* TiNiGe half-Heusler: MS2 CBM effective mass 0.83 mₑ
* Ta3HfC4 (P4/mmm): PBEsol C33 687.4 GPa, C44 182.8 GPa, polycrystalline Poisson's ratio ν (Hill average) 0.221, polycrystalline longitudinal sound velocity 6.559 km s⁻¹, shear sound speed (polycrystalline) 3.927 km s⁻¹, Debye characteristic temperature from elastic data 578.0 K
* gallium(III) arsenide, under 4 GPa: GW (G0W0 from PBEsol) calculated Eg^dir 1.776 eV [measured: GaAs (cubic, F-43m) at ambient pressure: band gap = 1.35 eV]
* Lu2VPO8 (I-4m2): PET-OMAD-S (machine-learned potential) bulk modulus 132 GPa